DFT results

r2SCAN+rVV10 with PBEsol's Born charges and ε∞ predicts that perovskite BaTiO<sub>3</sub> with 1 Ba replaced by Ca in a supercell of 8 formula units (stress-free R3m reference state, axes a<sub>pc</sub> ≤ b<sub>pc</sub> ≤ c<sub>pc</sub>, monodomain at 0 K, fixed-strain boundary conditions) (remark: this method missed its lab check; functionals give different space groups; seems to include a switch that may be irreversible; the cell is polar, so this may be a frozen ferroelectric's response) has an effective dielectric constant along the b axis over a ±1 MV/cm field range of 304, a field-induced polarization at 1 MV/cm along the b axis, for the stiffer field polarity of 4.99 μC/cm2, an energy storage density at 1 MV/cm along b, in the stiffer direction of 2.35 J/cm³, an induced polarization ΔP at E = 1 MV/cm in the more polarizable sense of b of 48.70 μC/cm2 and an energy stored per unit volume in a 1 MV/cm field along the softer of the ±b directions of 7.07 J/cm³.

PBEsol + Boltzmann transport with a constant mean free path gives Hf2S (P63/mmc) (r2SCAN structure) (remark: the same calculation in r2SCAN missed its lab check) an initial slope dρ_H/dB of the ordinary Hall resistivity for B ∥ a at 295 K (negative if electron-like) of -14.4 ×10⁻¹⁰ m³/C, a low-field ordinary R<sub>H</sub> (295 K, H ∥ c) of 0.406 ×10⁻¹⁰ m³/C and a 295 K ordinary Hall coeff. (low field, avg. over directions, − for electrons, + for holes) of -9.48 ×10⁻¹⁰ m³/C.

ωB97M-V/SMD//B3LYP-D4 predicts that the first transition state in the aqueous cleavage of the Si-Si bond of SiH(SiH3)2-SiH3 (a cluster model of silicon) by OH⁻ (3 further explicit waters, etchant at 1 mol/L, associative path; at this point: Si-O forms) has a Wiberg bond order between the central Si and the leaving Si of 0.98, an IAO partial charge of the central Si of 0.15 e, an IAO atomic charge on the departing Si atom of 0.39 e and a Wiberg bond index (WBI) for the incipient Si–O bond of 0.21.

HSE06 on r2SCAN geometries gives an O atom (bonded to 1 In and 3 Ga; 3.58 Å from the defect) at an O vacancy (charge 0; the missing O was bonded to 1 In and 2 Ga; nearest metals Ga at 1.6 Å, Ga at 1.7 Å, In at 2.2 Å, In at 3.3 Å and Ga at 3.5 Å) in a-In-Ga-O (cation ratio In:Ga = 1:2) (remark: such values missed their lab check; a learned potential made the glass) a C_Q(¹⁷O) of 4.89 MHz.

r2SCAN+rVV10//rev-vdW-DF2 predicts that SiCl<sub>4</sub>* dissociation to SiCl<sub>3</sub>* + Cl* on the CoSi(100) surface exposing both Co and Si (remark: not checked against measurements; the slab's lower magnetic state isn't used) has an energy of reaction with all species adsorbed separately of -1.22 eV.

ωB97X-D3(BJ) predicts that the gas-phase oxidative addition Pt(PF3)3 + SiH4 → PtH(SiH3)(PF3)3 has an internuclear distance R(Si-H) of the ruptured bond in the reaction product of 4.07 Å, a Mayer bond order of the broken Si-H bond in the product of 0.13, a newly formed Pt–Si bond distance in the product of 2.44 Å, a product Mayer bond order for the newly created Pt–Si bond of 0.61, a newly formed Pt–H bond distance in the product of 1.63 Å and a product Mayer bond order for the newly created Pt–H bond of 0.72.

r2SCAN+rVV10//rev-vdW-DF2 predicts that SiH<sub>3</sub>Cl* decomposition to SiH<sub>3</sub>* + Cl* over Ni/Si-terminated NiSi(111) with 2.6 atoms/nm² of predeposited silicon (1.16 nm² surface supercell) (remark: not checked against measurements) has an energy of reaction with all species adsorbed separately of -0.91 eV.

scalar-relativistic r2SCAN predicts that a two-atom system of uncharged Mg and Ni in free space (lowest of the calculated electronic states) has an energy of the HOMO with the atoms 0.45 Å apart of -4.51 eV, an energy of the HOMO with the atoms 0.5 Å apart of -4.15 eV, an energy of the HOMO with the atoms 0.6 Å apart of -4.05 eV, an energy of the HOMO with the atoms 0.7 Å apart of -4.10 eV, an energy of the HOMO with the atoms 0.8 Å apart of -3.68 eV and an energy of the HOMO with the atoms 0.9 Å apart of -3.36 eV.

HSE06 on r2SCAN+rVV10 geometries predicts that Si-doped polar orthorhombic ZrO<sub>2</sub> (Pca2₁) with Si on 6.25% of cation sites ((111)-oriented film at +1% biaxial strain, single Zr<sub>30</sub>Si<sub>2</sub>O<sub>64</sub> special quasirandom structure) (remark: not checked against measurements; the polar phase is strongly distorted) has a calculated bandgap energy (counting any defect levels) of 5.4 eV.

ωB97M-V/SMD//B3LYP-D4 gives the aqueous reaction HF + SiH3(NHSiH3) → SiH3F + SiH3(NH2) (undissociated molecules at 1 mol/L in pure water, no explicit solvent) (remark: checked against only a few measurements; the continuum hydrates HF too weakly) a G(products) − G(reactants) at 25 °C of -62.2 kJ mol⁻¹ and an electronic energy difference ΔE<sub>el</sub> (products minus reactants) of -60.4 kJ mol⁻¹.

GGA-PBEsol predicts that perovskite SrTiO<sub>3</sub> with 2 substitutional Gd_Sr and 1 V_Sr in 4 formula units (unstressed, most stable arrangement identified, Pm space group) (remark: not checked against measurements) has a softest optical mode frequency at Γ (19 atoms per cell, LO-TO splitting not included) of 95 cm^-1 and a highest zone-centre optical phonon frequency in the 19-atom cell without LO-TO splitting of 813 cm^-1.

a collision-limit estimate on PBE0-D3(BJ) predicts that the gas-phase reaction Se(SH)2 → Se(SH) + SH (remark: not checked against measurements) has an upper limit of log10 k∞ (k∞ in s⁻¹) at 200 °C of -6.4, an upper limit of log10 k∞ (k∞ in s⁻¹) at 300 °C of -2.3 and an upper limit of log10 k∞ (k∞ in s⁻¹) at 400 °C of 0.6.